First-principles data

Within PBEsol, the Fe-Pd-Ni compound FePd2Ni5 (I4/mmm) (under 1.5 GPa) is found to have a cell parameter a of 3.636 Å, a length of lattice vector c of 13.96 Å, a crystal density of 10.11 g/cm3 and a mean nearest-neighbor separation of 2.467 Å.